Calculations on silver vacancy hopping in silver in #225 (host-atom diffusion) with PBEsol on r2SCAN geometries (remark: not checked against measurements) yield an Em (3D) of 0.70 eV.
Calculations on a C atom (bonded to 3 H and N; C-N 1.47 Å; one of 7 alike) of intact adsorbed Mo(NMe2)4 on bare Mo(110) (coverage 0.89 per nm²) with PBEsol ΔSCF on r2SCAN+rVV10 geometries (remark: its lab check passed, but had no case like this; partly dissociated, with a bond stretched by over 18%) yield a C 1s core-level binding energy (CLBE, Fermi-level reference, aligned to one measured peak) of 285.28 eV.
Calculations on an O atom (bonded to 1 In and 2 Ga at 1.85 to 2.14 Å) in amorphous In-Ga oxide (In:Ga = 1:2) (defect-free, quenched sample 3) with LAK on r2SCAN geometries (remark: such values missed their lab check; a learned potential made the glass) yield a ¹⁷O C_Q of 3.99 MHz.
With r²SCAN, we obtain for interstitial H near the interface of Si3N4 on the polar faces of Al0.25Ga0.75N (in amorphous Si3N4, 5.7 Å from interface 2 with N-face Al0.25Ga0.75N(000-1), bonded to 1 N in charge state +1 and to 1 Si in charge state -1) (remark: one site in one model; one charge is only metastable; its rebonding leaves an atom further out short of a bond; the H stays a proton, with its electrons on the stack's own atoms; the same calculation in HSE06 missed its lab check) a thermodynamic charge-state transition energy (+1/0) from the valence band top of Al0.25Ga0.75N of 3.82 eV.